Calculated properties

amorphous SiO<sub>2</sub> surface carrying 4.1 × 10¹⁴ OH/cm², band of the Si-O stretch of OH bonded to Si (mixed with the motion of the slab's own bonds; one mode per cell) at the reacting site after the step O-H* + O-Hf(NEtMe)3* → (O)2Hf(NEtMe)2* + HNEtMe (earlier: Hf(NEtMe)4 binds at O-H and loses NEtMe as HNEtMe), 1.5 nm² cell by rev-vdW-DF2 (remark: one small patch, and a learned potential made the glass; the product may have lower forms) => d<sub>avg</sub> of the bonds involved in the stretching mode 1.643 Å